DFT results

| crystal | space group | functional | computed excess of the least direct gap over the band gap by DD-RSH-CAM [eV] |
|---|---|---|---|
| bismuth sulfide chloride (BiSCl) | P-3m1 | DD-RSH-CAM with spin-orbit coupling | 0.00 |
| CdBr | P-3m1 | DD-RSH-CAM with spin-orbit coupling | 0.73 |
| dilithium tetrachlorozincate (Li$_2$ZnCl$_4$) | Cmmm | DD-RSH-CAM with spin-orbit coupling | 0.06 |
| ordered Ga$_{1.125}$Al$_{0.875}$O$_3$ | P1 | DD-RSH-CAM with spin-orbit coupling | 0.00 |
| zinc(II) selenide (ZnSe) | P-3m1 | DD-RSH-CAM with spin-orbit coupling | 0.00 |
| potassium magnesium chloride (KMgCl$_3$) | Pm-3m | DD-RSH-CAM | 0.47 |
| PbMg$_2$I$_6$ | P-3m1 | DD-RSH-CAM with spin-orbit coupling | 0.02 |
| thallium hexafluoroantimonate (TlSbF$_6$) | R-3 | DD-RSH-CAM with spin-orbit coupling | 0.25 |